We ran HSE06 on O_S in orthorhombic Ag2CdSnS2Se2 (Fmm2) (1/8 substitution) and found that its theoretical widest gap near the Fermi level is 0.771 eV and its theoretical gap between filled and empty levels is 0.771 eV.

We ran PBEsol on Zn_Al in monoclinic InAlTe3 (Cc) (1/6 substitution) and found that its theoretical widest gap near the Fermi level is 0.772 eV and its theoretical gap between filled and empty levels is 0.000 eV.